First-principles data

When Mn substituting for Sc in YSc2Pt9 [P4/mmm] (1 in 4) is calculated with BEEF-vdW, the N(E) within ~0.4 eV of EF is 0.713 states/eV per atom, the degree of spin polarisation around EF is 6.64 %, the total spin magnetic moment of the cell is 4.476 μ_B and the highest spin magnetic moment among all atomic sites is 3.949 μ_B.
When HfWRuC [P-6m2] is calculated with GGA-PBEsol, the N(E) within ~0.4 eV of EF is 0.530 states/eV per atom.
We ran r2SCAN-L on Zr3CP [Cmcm] and found that its N(E) within ~0.4 eV of EF is 0.449 states/eV per atom.
When a neutral gallium monovacancy in CuZn2GaSe4 [R3m] (32-atom cell) is calculated with HSE, the N(E) within ~0.4 eV of EF is 0.222 states/eV per atom.
We ran r2SCAN+SOC on In substituting for Zn in BaPtZn [P63/mmc] (1 in 12) and found that its N(E) within ~0.4 eV of EF is 0.451 states/eV per atom.
When a neutral In vacancy in Zr4InGeN2 [P-6m2] (32-atom cell) is calculated with HSE, the N(E) within ~0.4 eV of EF is 0.398 states/eV per atom.
When Fe13Co2Pt [P4/mmm] is calculated with optB88-vdW, the N(E) within ~0.4 eV of EF is 0.790 states/eV per atom, the degree of spin polarisation around EF is -12.01 % and the highest spin magnetic moment among all atomic sites is 2.592 μ_B.
We ran GGA-PBEsol on a neutral oxygen monovacancy in Ba2PtInO6 [Fm-3m] (30-atom cell) and found that its N(E) within ~0.4 eV of EF is 0.555 states/eV per atom.